First-principles data

Within r²SCAN, the Sc–B complex (Sc(Si)–B(Si)) in 4H-SiC (4H polytype, charge -1, Cs symmetry, atom: the defect's B, with 4 C as neighbours) is found to have an Einstein wavenumber ν̃_E in the stiffest direction with the remaining atoms held fixed of 656 cm⁻¹, a ν̃_E (intermediate-stiffness axis, all other atoms fixed) of 617 cm⁻¹ and a lowest vibrational wavenumber from the single-atom partial Hessian (all other atoms frozen) of 487 cm⁻¹. Within r²SCAN, the vacancy–Si complex (V(O)–Si(Zr)) in monoclinic ZrO₂ (charge -1, at a 3-fold site of O, C1 symmetry, atom: the defect's Si, with 2 O and 1 Zr as neighbours) is found to have an Einstein wavenumber ν̃_E in the stiffest direction with the remaining atoms held fixed of 488 cm⁻¹, a ν̃_E (intermediate-stiffness axis, all other atoms fixed) of 428 cm⁻¹ and a lowest vibrational wavenumber from the single-atom partial Hessian (all other atoms frozen) of 253 cm⁻¹.